With r2SCAN+U, we obtain for BaSrCo2O6 [P-6m2] a formation energy relative to the convex hull of 21 meV/atom and a density ρ of 5.77 g/cm^3.
With r²SCAN, we obtain for Mg2RhO2(BO3) [Pbam] a 4d-projected electron count per Rh site in the occupied bands of 7.3, a centroid of the occupied Rh 4d PDOS (E_VBM = 0) of -2.20 eV, a 2p-projected electron count per B site in the occupied bands of 1.0, a centroid of the occupied B 2p PDOS (E_VBM = 0) of -6.48 eV, a 2p-projected electron count per O site in the occupied bands of 5.1 and a centroid of the occupied O 2p PDOS (E_VBM = 0) of -4.50 eV.
Calculations on manganese(II) borohydride [I4_1/acd] with r²SCAN yield a zz component of the Mn electric-field-gradient tensor in its principal axis system of -0.173 ×10²¹ V/m², an EFG asymmetry parameter η at the Mn site of 0.00, a size of the Mn NMR quadrupolar coupling C_Q of 1.38 MHz, a highest ν_NQR(Mn) of 0.414 MHz, a zz component of the B electric-field-gradient tensor in its principal axis system of 0.41 ×10²¹ V/m² and an EFG asymmetry parameter η at the B site of 0.06.
Calculations on V6P2N [C2/m] with r²SCAN yield a DOS at the Fermi level of 0.57 per eV per atom.
Calculations on C18H28N2O9 [C2] with r2SCAN+rVV10 yield an energy separation between the two highest valence bands of 0.01 eV.
Calculations on ZrZn5 [P6/mmm] with r²SCAN yield a maximum ρλ over the transport axes of 25.0 ×10⁻¹⁶ Ω m².
With HSE06, we obtain for Rh2ZrTe3 [P21/m] a calculated VBM–CBM gap of 0.0 eV.
With r2SCAN shifted to the HSE06 gap, we obtain for tristrontium tellurate [P-1] a refractive index extrapolated to infinite wavelength of 1.83, an ε_∞ of 3.35, a refractive index n (λ = 589 nm) of 1.86, a zero-frequency electronic birefringence Δn(0) of 0.006, a birefringence (λ = 589 nm) of 0.006 and an Abbe's number of 49.
With r²SCAN, we obtain for yttrium dialuminide [Fd-3m] a DOS at the Fermi level of 0.60 per eV per atom.
With r²SCAN, we obtain for SrPd6Pt6 [Immm] an imaginary part of the interband dielectric function at 3 eV of 12 and an imaginary part of the interband dielectric function at 5 eV of 5.8.
With r²SCAN, we obtain for Ba2CePaO6 [Fm-3m] a density ρ of 6.79 g/cm^3.
Calculations on Ag2MgSiTe4 [I-42m] with r2SCAN+rVV10 yield a DOS effective mass m_d* of the conduction band of 0.18 m₀, a conduction-band effective DOS at room temperature of 1.8e+18 cm^-3, an E_CB2 − E_CB1 of 0.87 eV, a hole effective mass of 0.61 m₀, a m_dh* of 1.2 m₀ and an effective density of states at the valence band edge at room temperature of 3.4e+19 cm^-3.
With r²SCAN, we obtain for Zr2Ir3Pt3 [Pmmm] an imaginary part of the interband dielectric function at 3 eV of 29 and an imaginary part of the interband dielectric function at 5 eV of 12.
Calculations on KCrBrCl2 [P4/mmm] with r2SCAN+U+rVV10 yield a wavelength at the reflectance minimum of 620 nm and a R at the reflectance dip of 1 %.
Calculations on CrRuIrGa [F-43m] with HSE06 yield a calculated direct band gap of 0.39 eV.
With r²SCAN, we obtain for V4MoAl [P4/mmm] a volume of 14 Å3/atom.
Calculations on perovskite InCrO3 with r2SCAN+U shifted to the HSE06 gap yield a refractive index extrapolated to infinite wavelength of 2.18, an ε_∞ of 4.74, a refractive index n (λ = 589 nm) of 2.24, a zero-frequency electronic birefringence Δn(0) of 0.024, a birefringence (λ = 589 nm) of 0.018 and an Abbe's number of 26.
Calculations on YAg2BiS4 [P2/m] with r²SCAN yield a zz component of the Y electric-field-gradient tensor in its principal axis system of 2.00 ×10²¹ V/m², an EFG asymmetry parameter η at the Y site of 0.43, a zz component of the Bi electric-field-gradient tensor in its principal axis system of 1.87 ×10²¹ V/m², an EFG asymmetry parameter η at the Bi site of 0.43, a size of the Bi NMR quadrupolar coupling C_Q of 19.0 MHz and a highest ν_NQR(Bi) of 3.13 MHz.
With HSE06, we obtain for Ag3PbCl2F6 [C2/m] a calculated VBM–CBM gap of 0.0 eV.
Calculations on RbHgAuS2 [P2/c] with r²SCAN yield an E_g (r2SCAN, no SOC) of 1.84 eV.
Calculations on Hf6BSb2 [P-62m] with r²SCAN yield an average Hf Bader charge of 0.94 e, an average B Bader charge of -2.00 e and an average Sb Bader charge of -1.81 e.
Calculations on BaSrYWO6 [P2] with r2SCAN+U yield a formation energy relative to the convex hull of 28 meV/atom and a density ρ of 6.80 g/cm^3.
With r²SCAN, we obtain for Sc5Mg4Cu [P4/mmm] a fractional change in magnetic moment per fractional change in volume of 1.65 and a B of 54.2 GPa.
Calculations on Ba2Rh3 [Fdd2] with r²SCAN yield a PDOS(E_F) of barium 5d orbitals per eV per atom of Ba of 0.22 and a PDOS(E_F) of rhodium 4d orbitals per eV per atom of Rh of 1.23.